Cd₄Mg₃S₆Se [Cm, monoclinic], neutral cadmium-on-magnesium antisite defect (site 2 of 3), 28-atom simulation cell
functional: HSE
calculated maximum bandgap in the neighbourhood of the Fermi energy: 2.502 eV
calculated E_gap (HOMO-LUMO): 2.502 eV

AuKRbSb [P2₁/m, monoclinic], neutral gold-on-potassium antisite defect, 32-atom simulation cell
functional: DSH
calculated maximum bandgap in the neighbourhood of the Fermi energy: 1.921 eV
calculated E_gap (HOMO-LUMO): 1.921 eV

Cl₆Ge₂Mn [C2/m, monoclinic]
functional: HSE
calculated maximum bandgap in the neighbourhood of the Fermi energy: 3.808 eV
calculated E_gap (HOMO-LUMO): 3.808 eV
maximum atom-resolved spin moment: 4.564 μ_B

Al₂GaInN₄ [I4̄2m, tetragonal], neutral indium-site vacancy, 40-atom simulation cell
functional: AM05
calculated maximum bandgap in the neighbourhood of the Fermi energy: 1.366 eV
calculated E_gap (HOMO-LUMO): 0.372 eV